Calculated properties

InAl2Sn (space group Fm-3m, cubic)
functional: LDA
remark: doubtful
density of states within about 0.2 eV of the Fermi level: 0.437 states/eV per atom
mean Fermi velocity: 12.26 10⁵ m/s

PbZn4SeTe4 (space group I4/mmm, tetragonal)
functional: GGA-PBEsol
bulk modulus: 59 GPa

TiNi2 (space group Cmcm, orthorhombic)
functional: TASK
density of states within about 0.4 eV of the Fermi level: 0.744 states/eV per atom

Mg2CdSc6In3 (space group C2/m), +2.4% biaxial strain in the (100) plane
functional: PET-MAD-S 1.6 (machine-learned potential)
remark: without LO-TO splitting
top optical phonon: 282 cm⁻¹